DFT results

fischesserite Ag3AuSe2, substitutional Mg on the Au site (Mg(Au)), 1 out of 4 by TPSS (remark: doubtful: it includes the strain energy of another functional's geometry) → substitution energy -0.8 eV
La2Pd4AgSi3 [P-4m2, tetragonal], substitutional Au on the Pd site (Au(Pd)) (site 2 of 3), 1 out of 16 by AM05 (remark: doubtful: it includes the strain energy of another functional's geometry) → substitution energy 0.6 eV
T′-La2CuO4 [I4/mmm], Pd substituting for Cu, 1 in 5 by DFT-r2SCAN → substitution energy 0.3 eV
KMgTlSiTe4 [I222, orthorhombic], substitutional Se on the Te site (Se(Te)), 1 out of 16 by r2SCAN+D3(BJ)-ATM (remark: doubtful: it includes the strain energy of another functional's geometry) → substitution energy -0.6 eV
chalcopyrite copper aluminium disulphide [I-42d, tetragonal], substitutional Te on the Al site (Te(Al)), 1 out of 8 by DFT-HSE06 (remark: doubtful: it includes the strain energy of another functional's geometry) → substitution energy 5.4 eV
Ta6Mo [R-3m, rhombohedral], substitutional Zr on the Ta site (Zr(Ta)) (next to 3 Mo and 11 Ta), 1 out of 24 by r2SCAN+SOC (remark: doubtful: it includes the strain energy of another functional's geometry) → substitution energy 0.5 eV
Ag2Cu3 [P4/nmm, tetragonal], substitutional Mg on the Ag site (Mg(Ag)) (13-fold site), 1 out of 16 by DFT-PBEsol → substitution energy -0.7 eV
Ga2AlP3 [P3m1, trigonal], substitutional In on the Al site (In(Al)) (site 1 of 2), 1 out of 8 by DFT-PBEsol → substitution energy 0.9 eV